| Compound | Symmetry | Method | Result |
|---|---|---|---|
| Li3VO4·8H2O | Pc, no. 7 | r2SCAN+rVV10 shifted to the HSE06 gap | direct-transition absorption onset at α = 1 × 10⁴ cm⁻¹ 5.72 eV; computed optical absorption onset relative to E_g 0.01 eV; direct-transition absorption onset at α = 10 × 10⁴ cm⁻¹ 5.80 eV; direct-transition absorption coefficient α(589 nm) 0.00 per μm; limiting efficiency of a 0.5-micrometre-thick solar cell based on the direct absorption spectrum 0.0 % |
| Sc5Ru3 | P63/mcm, no. 193 | r2SCAN meta-GGA | NN Sc–Ru separation 2.65 Å |
| YbMgTl2 | Fm-3m | r2SCAN meta-GGA | DOS(E_F) 0.29 per eV per atom |
| Ca4Ni3C4N | C2/m, no. 12 | r2SCAN meta-GGA | plasma frequency ω_p 1.56 eV; √⟨v_F²⟩ 2.27 ×10⁵ m/s; ρλ 51.6 ×10⁻¹⁶ Ω m²; minimum unscreened plasma frequency 1.09 eV; largest intraband plasma frequency 2.06 eV; resistivity scaling figure of merit ρλ for the best axis 31.6 ×10⁻¹⁶ Ω m² |
| TlFeP3O9 | P1, no. 1 | r2SCAN+U | P 3p PDOS per atom integrated over occupied states 1.0; barycentre of the filled part of the P 3p band referenced to the valence band edge E_v -7.41 eV; O 2p PDOS per atom integrated over occupied states 4.8; barycentre of the filled part of the O 2p band referenced to the valence band edge E_v -5.20 eV |
| Rb3Nb6SBr17 | C2/c, no. 15 | r2SCAN+rVV10 shifted to the HSE06 gap | refractive index in the long-wavelength limit 2.79; ε_inf 7.79; n(589 nm) 2.78; double refraction at long wavelengths 0.373; birefringence at 589 nm 0.564; direct-transition absorption onset at α = 1 × 10⁴ cm⁻¹ 0.85 eV |
| Zr3Co2Au3 | P-62m | r2SCAN meta-GGA | plasma frequency ω_p 2.98 eV; √⟨v_F²⟩ 3.26 ×10⁵ m/s; ρλ 19.0 ×10⁻¹⁶ Ω m²; minimum unscreened plasma frequency 2.71 eV; largest intraband plasma frequency 3.46 eV; resistivity scaling figure of merit ρλ for the best axis 16.3 ×10⁻¹⁶ Ω m² |
| PtAsP | P21/c, no. 14 | r2SCAN meta-GGA | solar absorptivity of the opaque material 52 %; daylight transmittance of a 10 nm film 17 %; spectral width of the hyperbolic regime 0.00 eV; mean interband ε″ (800–2500 nm) 2.1 |